Computed values

We ran GGA-PBEsol on a N substitutional on O (N_O) in rhombohedral manganese monoxide (space group R-3m) (1/14 substitution) and found that its substitutional energy is 2.42 eV.
We ran GGA-PBEsol on a Ge substitutional on Ga (Ge_Ga) in monoclinic Ga2AlIn3P3As3 (space group Cm) (1/8 substitution) (remark: doubtful) and found that its substitutional energy is 1.16 eV.
When an As substitutional on Si (As_Si) in tetragonal RuLaSi (space group P4/nmm) (1/8 substitution) is calculated with PET-MAD-S 1.6 (machine-learned potential), the substitutional energy is -0.35 eV.
When Al substituting for Ge in Ge3As4 (space group I-43d) (1 in 12) is calculated with r²SCAN, the substitutional energy is -0.55 eV.
We ran PET-MAD-S 1.6+D3(BJ) (machine-learned potential) on a Sb substitutional on Te (Sb_Te) in trigonal MoSTe (space group P-3m1) (1/8 substitution) and found that its substitutional energy is 0.44 eV.
When a B substitutional on C (B_C) (site 2 of 2) in rhombohedral Hf4C3N (space group R-3m) (1/12 substitution) is calculated with GGA-PBE (remark: doubtful: it includes the strain energy of another functional's geometry), the substitutional energy is 1.01 eV.
When an Au substitutional on Zn (Au_Zn) in orthorhombic ZnCd3S2Te2 (space group Cmm2) (1/4 substitution) is calculated with GGA-PBE (remark: doubtful: it includes the strain energy of another functional's geometry), the substitutional energy is 1.79 eV.
We ran GGA-PBE on a Pb substitutional on Al (Pb_Al) in trigonal AlBN2 (space group P3m1) (1/9 substitution) and found that its substitutional energy is 8.83 eV.
When a Te substitutional on P (Te_P) in trigonal molybdenum phosphide (space group P3m1) (-0.8% biaxial strain in the (0001) plane, 1/18 doping) is calculated with PET-MAD-S 1.6 (machine-learned potential), the substitutional energy is 3.27 eV.
When an O substitutional on N (O_N) (next to 3 Hf, 1 Ti and 2 Zr) in triclinic TiZrHf2N4 (space group P-1) (1/16 substitution) is calculated with r²SCAN, the substitutional energy is -1.31 eV.
We ran SevenNet-0 (machine-learned potential) on a Sb substitutional on Si (Sb_Si) in tetragonal Ni2HfSi2 (space group I4/mmm) (1/10 substitution) and found that its substitutional energy is 1.66 eV.
We ran SCAN on a Ga substitutional on Si (Ga_Si) in willemite-II silicon nitride (space group I-43d) (1/12 substitution) (remark: doubtful: it includes the strain energy of another functional's geometry) and found that its substitutional energy is 3.31 eV.
When a C substitutional on N (C_N) (site 2 of 6) in monoclinic InScYN3 (space group Cm) (1/12 substitution) is calculated with PET-OMat-S (machine-learned potential), the substitutional energy is 3.35 eV.
We ran MACE-MPA-0 (machine-learned potential) on a Sr substitutional on La (Sr_La) (6-fold site) in monoclinic Sn4Ag4La3 (space group C2/m) (1/9 substitution) and found that its substitutional energy is 0.52 eV.
When an In substitutional on Mo (In_Mo) (site 2 of 3) in trigonal MoTaN2 (space group P3) (1/9 substitution) is calculated with r²SCAN, the substitutional energy is 1.86 eV.
We ran LAK on a B substitutional on C (B_C) (next to 4 Si) in trigonal GeSi2C2Sn (space group P3m1) (1/8 substitution) (remark: doubtful: it includes the strain energy of another functional's geometry) and found that its substitutional energy is -0.85 eV.